1. ScAl3N4 [Cm], (010) surface, 8.0 Å film: optB88-vdW (remark: doubtful: it includes the strain energy of another functional's geometry) E_surf 2.13 J/m2
2. Ti2PtNiSi2 [P21/m], (010) surface, 5.6 Å film: GGA-PBE (remark: doubtful: it includes the strain energy of another functional's geometry) E_surf 2.41 J/m2
3. Ni2GeSi [Pmc21], (010) surface, 11.5 Å film: LDA (remark: doubtful: it includes the strain energy of another functional's geometry) E_surf 2.33 J/m2
4. rutile GeO2 [P42/mnm], (001) surface, 5.8 Å film: r²SCAN E_surf 1.31 J/m2
5. L12 Pd3Au [Pm-3m], (111) surface, 9.1 Å film: PET-OMat-S (machine-learned potential) E_surf 1.20 J/m2
6. CoAl6 [Immm], (010) surface, 5.6 Å film: MEAM (force field) E_surf 1.06 J/m2
7. rock-salt PbSe [Fm-3m], (001) surface, 6.1 Å film: GGA-PBE (remark: doubtful: it includes the strain energy of another functional's geometry) E_surf 0.19 J/m2
8. IrNiSi2 [Pmc21], (010) surface, 6.0 Å film: LDA (remark: doubtful: it includes the strain energy of another functional's geometry) E_surf 3.30 J/m2